Computed values

| Crystal | Case | Theory | Remark | Result |
|---|---|---|---|---|
| AlN | Nᵢ, N↑ − N↓ equivalent to 1 μB at q = -2 and 0 μB at q = -3 | r²SCAN | one charge is never the lowest (negative U) | configuration-coordinate difference ΔQ between the q = -2 and q = -3 equilibrium geometries 1.97 amu^½ Å; maximum atomic displacement between charge states -2 and -3 0.32 angstrom |
| m-HfO₂ | Sn_Hf–Liᵢ center, most favourable atomic arrangement for each defect charge | HSE | not checked against measurements | lowest principal value of the defect elastic dipole, q = +1, Fermi energy at the valence-band maximum (expansion positive) -2.6 eV; P2 (principal elastic dipole components ordered P1 ≤ P2 ≤ P3, positive = expansive), q = +1, EF = E_VBM 6.9 eV; P1 in the +1 charge state for EF = Ev (elastic dipole principal values ordered P1 ≥ P2 ≥ P3, positive for dilatation of the crystal) 8.1 eV |
| reactant complex of the gas-phase protolysis Cu(iPr-amd) + H2O2 → Cu(OOH) + HiPr-amd | singlet; HiPr-amd: N,N'-diisopropylacetamidine, iPr-amd: N,N'-diisopropylacetamidinate | PW6B95-D3(BJ)//ωB97X-D3(BJ) | not checked against measurements | H_rel (298 K, separated reactants as zero) -92.2 kJ/mol |
| F-43m phase of BP with Se-for-P substitution at 6.25% of the P positions (doping level 2.7×10²¹ cm⁻³) | periodically repeated neutral dopants, lattice constants fixed at the undoped r2SCAN values, no SOC | r²SCAN | not checked against measurements | band velocity renormalization v/v_undoped at the Fermi surface (corrected for Brillouin-zone folding) 0.98; spectral weight of the unfolded band at the Fermi surface 91 %; Se-projected weight of the band at EF 6.9 %; projected weight of the undoped band on the atom to be replaced, at the Fermi surface 3.9 % |